Simulation summary

CaLaY2Te4 (P2/m)
functional: r2SCAN+rVV10
wavelength at the reflectance minimum: 520 nm
reflectance at the dip: 10 %

monoclinic lead sulfide Pb$_6$S$_5$ (C2/m, no. 12)
functional: r2SCAN+rVV10
wavelength at the reflectance minimum: 720 nm
reflectance at the dip: 34 %

hexagonal PtZn$_5$ intermetallic (P-62m, no. 189)
functional: DFT (r2SCAN)
wavelength at the reflectance minimum: 580 nm
reflectance at the dip: 51 %

YbMnSi (Pnma)
functional: DFT (r2SCAN)
wavelength at the reflectance minimum: 520 nm
reflectance at the dip: 44 %

cubic Y$_2$PtZn intermetallic (Fm-3m, no. 225)
functional: DFT (r2SCAN)
wavelength at the reflectance minimum: 480 nm
reflectance at the dip: 27 %

orthorhombic CoRu intermetallic (Pmma, no. 51)
functional: DFT (r2SCAN)
wavelength at the reflectance minimum: 550 nm
reflectance at the dip: 69 %

tetragonal CaZrIr$_2$ intermetallic (P4/mmm, no. 123)
functional: DFT (r2SCAN)
wavelength at the reflectance minimum: 430 nm
reflectance at the dip: 37 %

Cu3Al (I4/mmm)
functional: DFT (r2SCAN)
wavelength at the reflectance minimum: 550 nm
reflectance at the dip: 35 %

tetragonal iron cobalt copper nitride Fe$_2$CoCuN (P4/mmm, no. 123)
functional: DFT (r2SCAN)
wavelength at the reflectance minimum: 420 nm
reflectance at the dip: 42 %

tetragonal Hf$_2$MoNi intermetallic (P4/mmm, no. 123)
functional: DFT (r2SCAN)
wavelength at the reflectance minimum: 430 nm
reflectance at the dip: 44 %

Y6ZnTe5 (C2/m)
functional: r2SCAN+rVV10
wavelength at the reflectance minimum: 440 nm
reflectance at the dip: 23 %

orthorhombic Ag$_6$Zn$_5$Ga intermetallic (Cmmm, no. 65)
functional: DFT (r2SCAN)
wavelength at the reflectance minimum: 490 nm
reflectance at the dip: 64 %